First-principles data

| compound | space group | case | method | remark | result |
|---|---|---|---|---|---|
| cubic TlDy | Pm-3m, No. 221 | - | rev-vdW-DF2+U | - | density of states within about 0.2 eV of the Fermi level 4.614 states/eV per atom; mean Fermi velocity 1.018 10⁵ m/s; spin polarisation near the Fermi level -82.79 %; largest spin moment on one atom 4.662 μB |
| Pt4NiGa | Cmmm | (010) surface, 11.1 Å film | LDA (VWN) | - | density of states within about 0.2 eV of the Fermi level 1.089 states/eV per atom; spin polarisation near the Fermi level -16.90 %; largest spin moment on one atom 0.479 μB |
| tetragonal Al₂Cr | I4₁/amd, No. 141 | (001) face, 5.8 Å thick | hybrid DFT (HSE06) | - | density of states within about 0.2 eV of the Fermi level 0.403 states/eV per atom; spin polarisation near the Fermi level -7.34 %; largest spin moment on one atom 3.833 μB |
| tetragonal ZnIr₃Ru₂ | P4/mmm, No. 123 | (101) face, 13.1 Å thick | hybrid DFT (HSE06) | - | density of states within about 0.2 eV of the Fermi level 0.603 states/eV per atom |
| hexagonal Pd₆Y₂Sb₃ | P-62m, No. 189 | (10-10) face, 6.6 Å thick | TM | - | density of states within about 0.2 eV of the Fermi level 0.763 states/eV per atom |
| tetragonal Ga₄V₂Zr | I4/mmm, No. 139 | (101) face, 12.0 Å thick | hybrid DFT (HSE06) | - | density of states within about 0.2 eV of the Fermi level 0.364 states/eV per atom |
| tetragonal Cu₂Ag | I4/mmm, No. 139 | (110) face, 5.7 Å thick | hybrid DFT (HSE06) | - | density of states within about 0.2 eV of the Fermi level 0.264 states/eV per atom |
| tetragonal PtCaBa | P4/nmm, No. 129 | (100) face, 11.8 Å thick | DFT-PBEsol | - | density of states within about 0.2 eV of the Fermi level 0.523 states/eV per atom |
| Pd3AuBi2Sb6 | R-3 | (0001) surface, 7.4 Å film | DFT (r2SCAN) | doubtful | density of states within about 0.2 eV of the Fermi level 0.271 states/eV per atom |
| orthorhombic CuPd₃Fe | Cmcm, No. 63 | (001) face, 3.9 Å thick | hybrid DFT (HSE06) | - | density of states within about 0.2 eV of the Fermi level 0.356 states/eV per atom; spin polarisation near the Fermi level -17.86 %; largest spin moment on one atom 3.725 μB |
| monoclinic Al₈Nb₃ | C2/m, No. 12 | (100) face, 4.6 Å thick | vdW-DF2 | - | density of states within about 0.2 eV of the Fermi level 0.483 states/eV per atom |
| tetragonal InCo₂Hf₂ | P4/mbm, No. 127 | (100) face, 3.5 Å thick | hybrid DFT (HSE06) | - | density of states within about 0.2 eV of the Fermi level 0.550 states/eV per atom |